First-principles data

1. AlCuCo (I4mm), (110) surface, 8.0 Å thick film: DFT-PBEsol work function φ 4.77 eV